HISS gives an Au interstitial defect (Auᵢ) in monoclinic HfO₂ (total spin moment of 0 μB in the +3 charge state and 1 μB in the +2 charge state) (remark: one charge is never the lowest (negative U); such values missed their lab check) a photoluminescence linewidth at 0 K for recombination of a conduction-band electron with the defect in charge state +3 of 0.70 eV.
HISS predicts that C on Si's site next to interstitial H in 4H-SiC in P63mc (on the quasi-cubic site of Si, net spin 1 μB at charge 0 and 0 μB at charge -1) (remark: such values missed their lab check) has a PL band width W(0 K) for hole capture by the -1 state of 0.35 eV.